C3H16As2N2O8 (No. 15) by r2SCAN+rVV10 => E_above_hull 102 meV/atom, cohesive energy Ec 3.95 eV atom⁻¹, density 2.32 g/cm³